Calculated properties

Formula; Space group; System; Method; Remark; Surface energy [J m-2]
Pd5Pt; P-6m2, no. 187; (11-20) surface, 6.8-Å-thick slab; DFT-PBEsol; -; 1.96
WMoGe4; P4/mmm; (110) surface, 9.3 Å film; vdW-DF3-opt1; doubtful: it includes the strain energy of another functional's geometry; 1.95
BiKTe2; R-3m, no. 166; (10-10) surface, 7.8-Å-thick slab; revTPSS; doubtful: it includes the strain energy of another functional's geometry; 0.35
Au2Rb2SeTe; Amm2, no. 38; (010) surface, 3.5-Å-thick slab; SG4; doubtful: it includes the strain energy of another functional's geometry; 0.16
Rh2NiAl4; R-3m; (0001) surface, 13.3 Å film; PET-OMat-S (machine-learned potential); -; 1.36
GaRuMnTa; F-43m, no. 216; (110) surface, 4.3-Å-thick slab; PBEsol+SOC; -; 2.31
SrAs; Immm, no. 71; (100) surface, 9.1-Å-thick slab; DFT-PBEsol; -; 0.67
Cu2GdSi2; I4/mmm, no. 139; (100) surface, 7.9-Å-thick slab; DFT-r2SCAN; doubtful: it includes the strain energy of another functional's geometry; 1.74
Cs2ZrCl4Br2; C2/m; (100) surface, 12.8 Å film; DFT-PBEsol; -; 0.09
In3CuRh2La3; P-62m, no. 189; (10-10) surface, 19.5-Å-thick slab; DFT-r2SCAN; -; 1.05
CoRuSc6; I4/mmm, no. 139; (100) surface, 11.1-Å-thick slab; DFT-r2SCAN; doubtful; 1.45
BiCuS2; Fdd2, no. 43; (100) surface, 7.6-Å-thick slab; vdW-DF3-opt1; doubtful: it includes the strain energy of another functional's geometry; 0.34
Ni4GdAs2; P42/mnm, no. 136; (100) surface, 10.8-Å-thick slab; SevenNet-l3i5 (machine-learned potential); -; 1.22
MgMnSi; P4/nmm; (100) surface, 7.6 Å film; DFT (LDA); doubtful: it includes the strain energy of another functional's geometry; 1.81
Hf3Sb; I-4, no. 82; (100) surface, 11.1-Å-thick slab; DFT-PBEsol; -; 1.82
PdRhFe; P4/nmm, no. 129; (110) surface, 7.6-Å-thick slab; DFT-HSE06; doubtful: it includes the strain energy of another functional's geometry; 1.79
Y2CuTe; Cmcm; (100) surface, 8.1 Å film; DFT-r2SCAN; -; 0.98
PtRu; P4/nmm, no. 129; (110) surface, 7.6-Å-thick slab; r²SCAN+D3(BJ)-ATM; -; 2.97
AlZn2PdPt2Ti3; Amm2, no. 38; (010) surface, 19.3-Å-thick slab; DFT-HSE06; doubtful: it includes the strain energy of another functional's geometry; 2.25
SrZn; Pnma; (001) surface, 9.3 Å film; DFT-PBEsol; -; 0.58
corundum-type diindium trioxide; -; (11-20) surface, 8.3-Å-thick slab; DFT-r2SCAN; -; 1.50
Ca2W2N5; C2/m; (001) surface, 17.1 Å film; DFT-HSE06; doubtful: it includes the strain energy of another functional's geometry; 0.75
Co3Ti; R-3m, no. 166; (0001) surface, 12.3-Å-thick slab; MEAM (force field); -; 2.45
La2Mg2Sb2N; I4/mmm, no. 139; (100) surface, 9.1-Å-thick slab; DFT-r2SCAN; -; 0.95